Simulation summary

With ωB97X-D3(BJ) (ωB97X-V for some structures), we obtain for the reactant-side complex of the vapor-phase reaction between Ru(C6H6) and C6H5OH that produces RuH(OC6H5)(C6H6) (triplet; second reactant: a molecular model of a phenolic hydroxyl; surface modeled: an oxidised carbon mask, or a resist) a S_rel (298 K, 1 bar, separated reactants as zero) of -150.6 J/(mol K).

With ωB97M-V//ωB97X-D3(BJ), we obtain for dissociative electron ionisation of an isolated CH3CF2CH3 molecule giving neutral CH3CFCH3, F⁺ and 2 outgoing electrons (parent molecule: 2,2-difluoropropane) a 0 K thermochemical limit for the reaction of 22.67 eV.

With DFT-r2SCAN, we obtain for silicon interstitial at the 30° Shockley partial in Si in Fd-3m (Burgers vector 1/6⟨112⟩, line along ⟨110⟩, glide plane (111), core structure: glide set, with its core atoms paired along the line, one defect per 15.4 Å of line) (remark: not checked against measurements) an ε(+2/+1) − E_VBM in the bulk of 0.42 eV and an ε(+1/0) − E_VBM in the bulk of 0.47 eV.

Calculations on Sr replacing In in bixbyite In2O3 (indium site of S6 point symmetry, charge q = -1, scattering from mobile carriers omitted, [defect] = 1 × 10²⁶ m⁻³) with PBEsol (partly with r2SCAN force constants) + T-matrix and Boltzmann transport (remark: the same calculation in r2SCAN missed its lab check on dopants that give free carriers) yield an average phonon-defect scattering rate at 0.5 THz due to the mass difference only of 0.00095 ns⁻¹, an average phonon-defect scattering rate at 1 THz due to the mass difference only of 0.015 ns⁻¹, an average phonon-defect scattering rate at 1.5 THz due to the mass difference only of 0.082 ns⁻¹, an average phonon-defect scattering rate at 2 THz due to the mass difference only of 0.31 ns⁻¹, an average phonon-defect scattering rate at 3 THz due to the mass difference only of 4.3 ns⁻¹ and an average phonon-defect scattering rate at 4 THz due to the mass difference only of 6.1 ns⁻¹.

With r2SCAN+rVV10, we obtain for aluminum- and chlorine-doped TiO2 anatase (2 Al in place of titanium and 2 Cl in place of oxygen in 8 formula units) (lowest-energy config. found, stress = 0, SG P-1) (remark: not checked against measurements) an effective coordination number of Ti of 5.2, a largest deviation of Ti from its ideal lattice site of 0.84 angstrom, a largest deviation of O from its ideal lattice site of 0.77 angstrom and a largest deviation of Cl from its ideal lattice site of 0.59 angstrom.

Calculations on the band of the bend of OH bonded to two Al (the highest in wavenumber of 3 such; 3 modes per cell) at the reacting site before the step O-H* + SiMe3(NMe2) → O-SiMe3* + HNMe2 on hydroxyl-terminated α-Al2O3(0001) (15.3 μ-OH/nm²) (simulation cell of 1.4 nm²) with r2SCAN+rVV10 (remark: such values missed their lab check in r2SCAN+rVV10) yield a ν̃_harm of the band's lowest-wavenumber component of 910 1/cm, a highest harmonic frequency in the band of 951 1/cm, a harmonic frequency (E ⊥ surface) of 944 1/cm and a harmonic wavenumber for an electric field parallel to the surface of 922 1/cm.

With DFT-PBEsol, we obtain for CoSi2 in Fm-3m (fluorite structure, [100] tension at a constant hydrostatic pressure of 4 GPa, other stress components relaxed, stress and strain relative to the hydrostatic state) (remark: past the first instability in r2SCAN) a true stress at 30% elongation of 33.3 GPa, a true stress at 32.5% elongation of 35.8 GPa, a true stress at 35% elongation of 37.9 GPa, a true stress at 37.5% elongation of 39.6 GPa, a true stress at 40% elongation of 41.1 GPa and a true stress at 42.5% elongation of 42.2 GPa.

With transition-state theory on rev-vdW-DF2//r2SCAN+rVV10, we obtain for the reaction Ru(tmm)(CO)3 → Ru(tmm)(CO)2* + CO* (Ru(tmm)(CO)3 = tricarbonyl(trimethylenemethane)ruthenium) at a full inhibitor layer of 3-hexyne (bound by hexyne → C6H9* + ½ H2; 3.3 per nm²) on bare Mo(110) (1.54 nm² cell, gas at 10 Pa) (remark: not checked against measurements; from a constrained structure, not a true saddle; with estimated vibrations) an Arrhenius activation energy for reaction from the adsorbed state (250 °C) of 1.82 eV, a common logarithm of the forward reaction rate coefficient (per second, from the adsorbed state) at 250 °C of -6.7, a log10(k_−1/s⁻¹) for the reverse step at 250 °C of -5.6 and a log10 γ (γ = reaction probability per collision) at 250 °C of -21.3.

Calculations on gaseous TaMe2⁺ (triplet, cation of: dimethyltantalum) with ωB97X-D3(BJ) yield a zero-point energy correction of 1.858 eV.

Calculations on the reaction [C4H9S]* + Ru(tmm)(CO)3 → [C4H9S]Ru(tmm)(CO)2* + CO (Ru(tmm)(CO)3 = tricarbonyl(trimethylenemethane)ruthenium) at a full inhibitor layer of diethyl sulfide (bound by Et2S → C4H9S* + ½ H2; 2.7 per nm²) on bare Cu(111) surface (supercell area of 1.48 nm²) with r2SCAN+rVV10 (remark: not checked against measurements) yield a reaction energy with the products still adsorbed, referenced to the separated reactants of 0.74 eV.

Calculations on BF3 adsorbed on a free monolayer of MoS2 (coverage 0.72 per nm², intact) with r2SCAN+rVV10 yield an adsorbate net charge from Bader analysis of -0.04 e and a vacuum level shift ΔE_vac due to adsorption of 0.07 eV.

Calculations on the reaction O-H* + Ru(tmm)(CO)3 → O-Ru(CO)3(tmm·H)* (Ru(tmm)(CO)3 = tricarbonyl(trimethylenemethane)ruthenium) at a full inhibitor layer of (dimethylamino)trimethylsilane (bound by SiMe3(NMe2) + H* → SiC3H9* + C2H7N; 2.5 per nm²), less one molecule per cell, on amorphous HfO2 surface bearing 6.7 OH groups per nm² (1.19 nm² supercell, gas pressure 10 Pa) with transition-state theory on ωB97M-V//r2SCAN+rVV10 (remark: not checked against measurements; one patch of a glass that a learned potential made; the product can fall back, so it assumes a further step that takes 1 s; with estimated vibrations) yield a log10 of the net rate per site in s⁻¹ at 150 °C, ignoring competing reactions of -14.9, a log10 of the net rate per site in s⁻¹ at 250 °C, ignoring competing reactions of -12.6 and a log10 of the net rate per site in s⁻¹ at 350 °C, ignoring competing reactions of -12.4.

With r2SCAN+rVV10, we obtain for the reaction Hf(NMe2)4 → C8H23HfN4* + H* (by C-H scission; Hf(NMe2)4 = tetrakis(dimethylamido)hafnium) at a full inhibitor layer of 3-hexyne (bound by hexyne → C6H9* + ½ H2; 3.4 per nm²) on bare W(110) surface (supercell area of 1.48 nm²) (remark: not checked against measurements; a product has no bond to the surface, and might desorb) a reaction energy with the products still adsorbed, referenced to the separated reactants of 0.12 eV.

Calculations on bis(ethylcyclopentadienyl)ruthenium adsorbed on a full inhibitor layer of butanoic acid (bound by nPrCOOH + OH* → C4H7O2* + H2O; 3.4 per nm²), less one molecule per cell, on amorphous SiO2 surface bearing 4.1 OH groups per nm² (1.45 nm² supercell, gas pressure 10 Pa) with transition-state theory on HSE06-D3(BJ)//r2SCAN+rVV10 (remark: not checked against measurements; one patch of a glass that a learned potential made; the slab has a lower form; with estimated vibrations) yield a log10 θ_eq of the intact molecule at 250 °C, neglecting reactions of -7.6.

With DFT-r2SCAN, we obtain for a defect pair of a C interstitial and a C interstitial in 4H-SiC in P63mc (4H polytype, charge 0, Cs symmetry, local vibrational mode: the 6th highest of 7) (remark: may lie within the host's longitudinal optical band) a modal kinetic energy fraction (one C at 1.42 Å from the defect C) of 0.34, a KE(C)/KE(mode) for one of the defect's two C atoms of 0.17, a mode KE fraction on one Si (1.71 Å from defect C) of 0.12, a mode kinetic energy fraction on the second of the defect's two C atoms of 0.08 and a mode KE fraction on one Si (1.75 Å from defect C) of 0.03.

With DD-PBE0, we obtain for the O2 interstitial in amorphous Ga2O3 (at the edge of a void, where it stays an S = 1 O2 molecule at net charge 0, neither O attached to a metal atom) (remark: a learned potential made the glass; not checked against measurements, and a related check on crystals missed; one site in one model) an effective Hubbard correlation energy U of the defect of -1.52 eV.

Calculations on a stack of MoSe2, MoSe2 and WSe2 (bottom to top) in AbA BcB CaC stacking (site order bottom to top, uppercase = anion, coherently strained layers) with rev-vdW-DF2 with spin-orbit coupling (remark: not checked against measurements) yield a proportion of the conduction-band-edge state localised in layer 2 from the bottom of 46 % and a proportion of the conduction-band-edge state localised in layer 3 from the bottom of 9 %.

Calculations on the band of the scissor of NH2 bonded to Hf and Si (the lower in wavenumber of 2 such; 2 modes per cell) at the reacting site after the step N-H* + Hf(OMe)4 → N-Hf(OMe)3* + MeOH on β-Si3N4(0001) with 6.0 NH2 and 6.0 NH per nm² (1.5 nm² cell) with DFT-PBEsol (remark: not checked against measurements; the product may have lower forms) yield an infrared intensity I_⊥ (per cell, field perpendicular to the surface plane) of 31 km/mol.

With HSE06 on r2SCAN geometries, we obtain for Zn interstitial in a-LaAlO3 (Fermi energy at midgap) (remark: not checked against measurements; a learned potential made the glass) a preferred charge state of 2 e.

Calculations on gaseous Ni(dmap) (name: (1-dimethylamino-2-propoxo)nickel) with PBE0-D3(BJ)//ωB97X-D3(BJ) (remark: not checked against measurements; a ground state's spin is unsure) yield an AEA of 0.39 eV and a VDE of the anion of 0.54 eV.

Calculations on the short-circuited Mo(110)/Pca2_1-Hf0.5Zr0.5O2(001)/Mo(110) heterostructure (8 cation planes thick, ordered alloy, bcc Mo strained to fit the film, abrupt single-domain model, polarization counted from cubic fluorite, polarized from bottom to top, with one O vacancy between cation planes 2 and 3 from the bottom, on a site that is fourfold in the bulk, one per 79 Å², neutral cell, planes counted from the interface that the polarization points away from) with r2SCAN+rVV10 (remark: not checked against measurements) yield a cation–anion polar displacement along the film normal in cation plane 2 of 0.25 angstrom, a cation–anion polar displacement along the film normal in cation plane 3 of 0.28 angstrom, a cation–anion polar displacement along the film normal in cation plane 4 of 0.28 angstrom, a cation–anion polar displacement along the film normal in cation plane 5 of 0.29 angstrom, a cation–anion polar displacement along the film normal in cation plane 6 of 0.29 angstrom and a cation–anion polar displacement along the film normal in cation plane 7 of 0.28 angstrom.

With DFT-PBEsol, we obtain for rock-salt GaN co-doped with 4.17 at.% Li and 8.33 at.% Zr (cation basis) (cell and ions relaxed to zero stress, single Ga42Zr4Li2N48 SQS cell) (remark: the same calculation in r2SCAN+rVV10 missed its lab check) an E − E_wz of 634.4 meV per formula unit.

Calculations on an O atom (bonded to 2 Hf at 1.92 to 1.93 Å with an angle of 139°; 2.3 Å from the defect's centre; 0.3 Å into the monoclinic HfO2 from the interface) at interstitial H (charge -1; 1.2 Å into the monoclinic HfO2 from the interface) in a stack of m-HfO2(001)/a-SiO2 heterostructure with HSE06 ΔSCF (remark: atoms' shifts narrowly missed their lab check; one small model of the interface) yield a ΔE_B(O 1s) relative to the average inside defect-free monoclinic HfO2 of -1.19 eV.

Calculations on trifluoroacetylacetone (enol) adsorbed on bare cubic TaN(100), distorted (adsorbed as the whole molecule, 0.65 per square nanometre) with rev-vdW-DF2 (remark: the same calculation in r2SCAN+rVV10 missed its lab check; the thin slab distorts; the surface is metastable, as it has a lower form) yield an adsorbate binding energy E_b (more negative = stronger binding) of -3.50 eV.

With RPBE//rev-vdW-DF2, we obtain for CH adsorbed on the Hf/N termination of HfN(100) (remark: the same calculation in rev-vdW-DF2 missed its lab check; the program warned about an electronic state) a formation energy (reference species: CH4(g), H2(g)) of 2.53 eV.

With ωB97X-D3(BJ), we obtain for gaseous HfH2Cl2 (name: dichlorodihydridohafnium) a zero-point energy correction of 0.396 eV, a minimum harmonic frequency ω_min of 91 1/cm and a maximum harmonic wavenumber ν̃_max of 1801 1/cm.

With binary-encounter-Bethe (BEB) theory on Hartree-Fock orbitals with an ωB97M-V threshold, we obtain for gaseous MoOBr (name: bromooxomolybdenum) (remark: not checked against measurements; Hartree-Fock's electronic state may differ from DFT's) a total electron-impact ionization cross section at 10 eV of 0.164 Å², a total electron-impact ionization cross section at 12 eV of 0.526 Å², a total electron-impact ionization cross section at 15 eV of 1.86 Å², a total electron-impact ionization cross section at 20 eV of 4.14 Å², a total electron-impact ionization cross section at 30 eV of 6.99 Å² and a total electron-impact ionization cross section at 50 eV of 9.12 Å².

With transition-state theory on rev-vdW-DF2//r2SCAN+rVV10, we obtain for the reaction [C2H3O2]* + Ru(EtCp)(dmpd) → dmpd* + [C2H3O2]Ru(EtCp)* (Ru(EtCp)(dmpd) = (2,4-dimethylpentadienyl)(ethylcyclopentadienyl)ruthenium) at a full inhibitor layer of acetic acid (bound by AcOH → C2H3O2* + ½ H2; 5.6 per nm²) on bare TiN(100) (1.78 nm² cell, gas at 10 Pa) (remark: not checked against measurements; from a constrained structure, not a true saddle; its electronic state is in doubt; the final products' energy is unknown; with estimated vibrations) a log10 of the net rate per site in s⁻¹ at 150 °C, ignoring competing reactions of -65.8, a log10 of the net rate per site in s⁻¹ at 250 °C, ignoring competing reactions of -53.5 and a log10 of the net rate per site in s⁻¹ at 350 °C, ignoring competing reactions of -45.2.

With r2SCAN+rVV10//rev-vdW-DF2, we obtain for *CHC(C)CHCHC → *CHCHC + *CHCC on the Si-terminated (111) facet of NiSi2 (remark: the same calculation in rev-vdW-DF2 missed its lab check; the surface itself rearranges) a forward barrier E_a,fwd, referenced to the adsorbed reactant of 0.98 eV.

With DFT-r2SCAN, we obtain for a suspended 1.19 nm diameter [100]-oriented nanowire of NiSi in Pnma (Ni24Si24 per period, 48 atoms in total) (remark: not checked against measurements) an E − E_bulk per atom at 0 K of 0.476 eV/atom and an effective surface energy γ_eff at 0 K (excess energy per nominal area) of 1.91 J/m².

With DFT-HSE06, we obtain for wurtzite GaN with Fe on 25% of the cation sites (stress-free, one quasi-random Ga36Fe12N48 cell) (remark: not checked against measurements; an electronic state is unsure) a static dielectric constant in the c-plane, strain-clamped of 10.30 and a static dielectric constant along c at fixed strain of 11.61.

Calculations on intact adsorbed Hf(NMe2)4 on (2×2)-O/Ru(0001) (0.25 ML, hcp hollow) (areal coverage of 0.99 per square nanometer) with r2SCAN on r2SCAN+rVV10 geometries yield a Φ (with adsorbate) of 3.90 eV.